## PtAsF, sheet, +1.5% uniaxial strain in its plane, at right angles to a shortest lattice vector
DFT (PBEsol) results
average nearest-neighbor distance: 2.333 Å
distance between the outermost atomic planes: 2.533 Å
shortest Pt–neighbor distance in the first coordination shell: 2.304 Å
largest Pt–ligand distance in the first coordination shell: 2.398 Å
resulting in-plane strain in the transverse direction: -0.596 %

## ZrMoN₂ in P-3m1
DFT (PBE) results
DOS within ~0.2 eV of EF: 0.336 states/eV per atom
average band velocity magnitude at EF: 3.483 10⁵ m/s
polycrystalline shear modulus in the Voigt-Reuss-Hill approximation: 177.5 GPa
Young's modulus (Voigt–Reuss–Hill average): 439.4 GPa
elastic modulus C11: 444.0 GPa
elastic modulus C12: 160.2 GPa

## SnP in I4mm, -2% biaxial strain in the (001) plane
DFT (PBE) results
DOS within ~0.2 eV of EF: 0.242 states/eV per atom
average band velocity magnitude at EF: 13.54 10⁵ m/s
E_strain: 10.99 meV per atom
mean in-plane stress σ∥ (positive = tensile): -4.053 GPa

## Sn2SiGeO8 in Cmmm, at 4 GPa
HSE06@PBE results
theoretical Eg (direct): 3.532 eV

## gallium selenide (GaSe), two-dimensional crystal, +2% in-plane biaxial strain
DFT (r2SCAN) results
IP: 5.96 eV

## Ag₅CuSn₂ in Pm, +2% isotropic strain within the (001) plane
PET-OMat-S (machine-learned potential) results
V/N: 18.9 Å3/atom

## fluorite-type AuGa₂
r2SCAN+D4 results
bulk modulus: 89 GPa

## LiSbS₂ in C2/c
MACE-MPA-0 (machine-learned potential) results
E_form: -0.68 eV/atom

## ZrSi₃O₈ in C2
DFT (PBEsol) results
mass per unit volume: 2.358 g cm⁻³
average nearest-neighbor distance: 1.657 Å
length of lattice vector b: 7.651 Å
cell length c: 7.515 Å
interaxial angle β in the conventional cell: 90.12 deg
mean distance d_avg of the 4 nearest atoms from the Zr site: 1.940 Å

## Hf₂NiCu in Amm2, biaxially strained by +1.6% in the (010) plane, cell otherwise fixed
DFT (PBEsol) results
remark: doubtful
mean in-plane stress σ∥ (positive = tensile): 5.416 GPa

## Y₃GaN₄ in R-3m
DFT (r2SCAN) results
elastic modulus C33: 343.0 GPa
elastic modulus C44: 83.19 GPa
Voigt-Reuss-Hill Poisson ratio ν_VRH: 0.328
polycrystalline longitudinal sound velocity: 6.617 km s⁻¹
vt (polycrystal): 3.349 km s⁻¹
Debye temperature ΘD from the average sound velocity: 471.5 K

## MnFe₆Co in P4/mmm, biaxially strained by -1.5% in the (001) plane, cell otherwise fixed
DFT (PBE) results
theoretical bandgap energy: 0.00 eV